ωB97X-D3(BJ) gives the protolytic elimination of HBr from TiBr2I2 + HI to form TiBrI3 in the gas phase a Ti-I distance (new bond in the first product) of 2.49 Å, a Ti-I Mayer bond order (new bond in the first product) of 1.33, a Hirshfeld charge on the Ti in the first product of 0.20 e, a H-Br distance (new bond in the second product) of 1.42 Å and a H-Br Mayer bond order (new bond in the second product) of 0.99. ωB97X-D3(BJ) gives the reactant complex of the gas-phase protolysis Ti(CH3O)I3 + CH3OH → Ti(CH3O)2I2 + HI (singlet) a Ti-I distance (bond that the reaction breaks) of 2.62 Å, a Ti-I Mayer bond order (bond that the reaction breaks) of 0.97, a H-O distance (bond that the reaction breaks) of 0.97 Å, a H-O Mayer bond order (bond that the reaction breaks) of 0.93, a Ti-O distance (bond that the reaction forms) of 2.19 Å and a Ti-O Mayer bond order (bond that the reaction forms) of 0.33. ωB97X-D3(BJ) predicts that the reactant complex of the gas-phase protolysis Ti(CH3O)3I + CH3OH → Ti(CH3O)4 + HI (singlet) has a Ti-I distance (bond that the reaction breaks) of 2.68 Å, a Ti-I Mayer bond order (bond that the reaction breaks) of 0.82, a H-O distance (bond that the reaction breaks) of 0.97 Å, a H-O Mayer bond order (bond that the reaction breaks) of 0.93, a Ti-O distance (bond that the reaction forms) of 2.22 Å and a Ti-O Mayer bond order (bond that the reaction forms) of 0.34.